Formula & Symmetry & System & Method & Result \\
\hline
Li4TaBiNb2O12 & R3 & - & PBEsol & calculated energy band gap 1.99 eV \\
beta-Ga2O3(1 0 0) slab & C2/m, No. 12 & 11.9 Å thick layer & PBEsol & ionization potential (IP) 7.07 eV \\